DFT results

r2SCAN+rVV10 predicts that B6 Ba3 F2 O11 (space group #4) has a ρ_calc of 4.36 g/cm^3, an E_compound − E_competing phases of -7 meV per atom and an atomisation energy per atom of 6.61 eV/atom.